DFT results

compound & symmetry & functional & polycrystalline shear modulus in the Voigt-Reuss-Hill approximation [GPa] & Young's modulus E in the Hill approximation [GPa] & C11 [GPa] & C12 [GPa] & C13 [GPa] & C33 [GPa] \\
\hline
Zn2SeO & P-4m2 & MACE-MPA-0 (machine-learned potential) & 28.02 & 75.31 & 135.4 & 53.50 & 66.94 & 88.75 \\